| crystal | system | theory | remark | result |
|---|---|---|---|---|
| TiO2 in the rutile structure with In on 1 of the Ti sites and H on 1 of the interstitial sites in 8 formula units | stress-free P1 cell, most stable atomic arrangement found, axes from the ideal rutile unit cell (a ≤ b) | PBEsol on r²SCAN+rVV10 geometries | this method missed its lab check | optical dielectric constant ε_opt (E ∥ a) 6.51; electronic dielectric constant ε∞ along b 6.51; electronic (ion-clamped) permittivity along c 7.38 |
| amorphous form of Ru37Ta37N26 | spin polarization off, neighbour list from summed covalent radii with a 0.45 Å margin | r²SCAN | a learned potential made the glass | mean N–Ru separation of neighbouring atoms 2.15 Å; mean Ru-Ru bond length 2.79 Å; mean N–Ta separation of neighbouring atoms 2.16 Å; mean Ru–Ta separation of neighbouring atoms 2.88 Å; mean Ta-Ta bond length 3.23 Å |